Simulation summary

KLaI4 in No. 123 was studied in LAK, where its harmonic mean of the directional hole effective masses equals 0.734 m0.

As measured, PbTe (phase not stated) has a band gap of 0.32 eV (300 K, conduction band minimum at L). lead(II) telluride in No. 63 was studied in HSE, where its calculated E_g equals 0.35 eV.

Ni3Pt5Si4 in I-42m (I-42m order with 42% unlike pairs) was studied in PBEsol+DMFT, where its long-time d-shell moment in the paramagnet (maximum over sites) equals 0.062 μB, its largest unscreened (instantaneous) d-shell local moment equals 0.977 μB and its m*/m_band equals 1.119.

Within HSE, Cd6OTe5 in No. 156 is found to have a ΔE_f of -0.53 eV atom⁻¹.

MgIn3 in No. 221 was studied in r²SCAN, where its Voigt-Reuss-Hill Poisson ratio ν_VRH equals 0.428, its longitudinal sound speed in the polycrystalline material equals 2.936 km/s, its polycrystalline transverse sound velocity equals 1.044 km/s and its Debye temperature (elastic) equals 121.9 K.

Within AM05, Ti2Ag3 in No. 139 is found to have a DOS near E_F (about ±0.2 eV) of 1.117 states/eV per atom, a degree of spin polarisation around E_F of -1.92 % and a highest spin magnetic moment among all atomic sites of 0.485 μB.

Within SevenNet-0 (machine-learned potential), Ti4PbSn in No. 187 is found to have a ΔE_f of -0.25 eV atom⁻¹.

MgPtO3 in No. 182 was studied in GW (G₀W₀@r²SCAN), where its calculated E_g equals 3.79 eV.

Within r²SCAN, Tl2CrF6 in No. 164 is found to have a net spin moment of 0.22 μB per atom.

Within r²SCAN, Fe3Al in Fm-3m (-0.75% uniaxial strain along [110]) (remark: doubtful: the cells may differ in a second way, such as a distortion that only some of them made, so their differences needn't come from the stated change) is found to have a σ_uniaxial (tensile > 0) of 4.181 GPa.

Hf2AlC MAX phase was studied in PET-MAD-S 1.6 (machine-learned potential), where its lowest zone-center optical phonon frequency (negative if imaginary) equals 55.04 cm-1.

Ti2FePdAs2 in No. 122 (at a pressure of 2.5 GPa) was studied in HSE, where its calculated min. direct gap equals 1.542 eV.